Calculated properties

| formula | space group | case | theory | remark | result |
|---|---|---|---|---|---|
| NbSiC2 | P6_3mc, No. 186 | neutral Si_C (next to 1 Nb and 3 Si), periodic cell with 32 atoms | r2SCAN meta-GGA | - | near-Fermi-level density of states (DOS, window half-width ≈ 0.4 eV) 0.349 states/eV per atom |
| InGaAsSb | R3m, No. 160 | - | PET-MAD-S 1.6+D3(BJ) (machine-learned potential) | - | volume 28.2 Å³ per atom |
| BAlN2 | Pmn2_1, No. 31 | (010) slab, film thickness 10.1 Å | DFT-LDA | doubtful: it includes the strain energy of another functional's geometry | surface energy per unit area 6.14 J/m² |
| MgS2 | R-3m, No. 166 | (11-20) slab, film thickness 15.9 Å | r2SCAN meta-GGA | - | surface energy per unit area 0.67 J/m² |
| LaCuGe | P6_3/mmc, No. 194 | (11-20) slab, film thickness 6.4 Å | PET-OMat-S (machine-learned potential) | - | surface energy per unit area 1.22 J/m² |
| Ta2ZnS4 | P-3m1, No. 164 | Ni_Zn, substituted fraction x = 1/4 | MS2 | doubtful: it includes the strain energy of another functional's geometry | substitutional energy -0.43 eV |
| SnSi3C2Ge2 | Pmm2, No. 25 | As_Ge (2-fold site), (001) biaxial strain ε_∥ = +3% (ordered-cell indexing), 1 of 8 sublattice sites | DFT-LDA | - | substitutional energy -0.23 eV |
| RuP (ruthenium monophosphide) | - | (100)-oriented film, ≈8-Å-thick layer | r2SCAN meta-GGA | - | workfunction 4.96 eV |
| Pt2Mo-type VNi2 | Immm | - | DFT (PBEsol) | - | enthalpy of formation -0.26 eV/atom |
| AgCuAl | Imm2, No. 44 | (100) slab, film thickness 4.5 Å | r2SCAN meta-GGA | - | calculated energy band gap 0.00 eV |
| In3Al2As4Sb | Cm | (010) surface, 6.4 Å film | DFT (PBEsol) | - | conduction band minimum below the vacuum level 4.79 eV |
| ZrSi2 (zirconium disilicide) | Cmcm, No. 63 | - | DFT (PBE) | - | near-Fermi-level density of states (DOS, window half-width ≈ 0.2 eV) 0.238 states/eV per atom |